Simulation summary

r2SCAN gives Fe$_2$GdH$_6$ (F$\bar{4}$3m) a ρ of 6.31 g/cc, an energy above the convex hull of competing phases of 76 meV per atom and a cohesive energy of the solid of 3.26 eV per atom.

r2SCAN+rVV10 predicts that GeI$_4$Mg (P2$_1$/m) has a ρ of 4.79 g/cc, an energy above the convex hull of competing phases of 1 meV per atom and a cohesive energy of the solid of 2.71 eV per atom.

r2SCAN+rVV10 predicts that NaCl-type HNa has a ρ of 1.46 g/cc, an energy above the convex hull of competing phases of -298 meV per atom and a cohesive energy of the solid of 2.03 eV per atom. Experimentally, it has a density of 1.4 g/cm³ (rock-salt) and a cohesive energy of 91.7 kcal/mol (atomization energy per formula unit).

r2SCAN gives B$_3$V$_2$ (Cmcm) a ρ of 5.42 g/cc, an energy above the convex hull of competing phases of -3 meV per atom, a cohesive energy of the solid of 6.43 eV per atom and a density of states at the Fermi level of 0.39 per eV per atom.